First-principles data

Compound  Space group  Functional  Shortest distance from Y to its first shell of neighbours [Å]  Longest distance from Y to its first shell of neighbours [Å]
Y6As5S  C2/m  r²SCAN  2.880  2.898